First-principles data

Crystal	Symmetry	Case	Method	Remark	Minimum stable charge [e]
diamond (C)	-	carbon-sulfur pair (C$_{\mathrm{i}}$–S$_{\mathrm{C}}$)	HSE06	the host may rearrange around S_C–C_i(-1); shallow levels aren't counted	-1
ordered Hf$_{0.5}$Zr$_{0.5}$O$_2$	Pc	vacancy-silicon pair (VHf–SiHf), chemically ordered alloy	HSE06	Si_Hf–v_Hf(-4) may not be converged; shallow levels aren't counted	-4
α-Al$_2$O$_3$	-	silicon-carbon pair (SiAl–CO)	HSE06	shallow levels aren't counted	-3
polar orthorhombic HfO$_2$	Pca2$_1$	titanium-magnesium pair (TiHf–MgHf)	HSE06	Mg_Hf–Ti_Hf(-4) may not be converged; shallow levels aren't counted	-4
GaAs	-	sulfur-sulfur pair (SAs–SAs)	HSE06	the host may rearrange around S_As–S_As(0); shallow levels aren't counted	0
zincblende Si$_{0.5}$Ge$_{0.5}$	-	vacancy-phosphorus pair (VSi–PSi), chemically ordered alloy	HSE06	P_Si–v_Si(-3) can rearrange into a lower defect; P_Si–v_Si can rearrange into a lower defect; shallow levels aren't counted	-3
beta-Ga2O3	C2/m	S on O's site next to S on O's site	HSE06	shallow levels aren't counted	0
monoclinic ZrO$_2$	P2$_1$/c	magnesium-carbon pair (MgZr–CO)	HSE06	shallow levels aren't counted	-4
zinc-blende ZnSe	F-43m	Zn vacancy	HSE06	shallow levels aren't counted	-2
InGaZnO$_4$	P2/m	vacancy-lithium pair (VZn–LiZn), chemically ordered alloy	HSE06	shallow levels aren't counted	-3
ZnO	-	hydrogen-fluorine pair (H$_{\mathrm{i}}$–F$_{\mathrm{O}}$)	HSE06	shallow levels aren't counted	0
3C-SiC	-	vacancy-boron pair (VSi–BSi)	HSE06	B_Si–v_Si can rearrange into a lower defect; shallow levels aren't counted	-2